Ge2Sn3SiN8 (#6) by PBEsol → mixing energy relative to GeSi2N4 and GeSn2N4 in the Pm structure 40.13 meV per atom